With DFT-LDA, we obtain for AuGeLu(11-20) [#186] (6.5 Å slab) a mean distance to the nearest neighbour of 2.714 Å, a distance between the film's outermost nuclei of 4.887 Å and a shortest distance between two atoms of 2.572 Å.
With GGA-PBEsol, we obtain for monoclinic LaO4Ta(001) (11.5 Å slab) a surface energy of 0.95 J/m2.
Calculations on body-centered cubic Au with r2SCAN meta-GGA yield a mean Fermi velocity of 14.97 10⁵ m/s.
With PBE+D3(BJ), we obtain for a nanosheet of ordered InTe0.5Se0.25S0.25 [#6] (1-layer slab) (remark: doubtful) an ionization energy of 5.17 eV.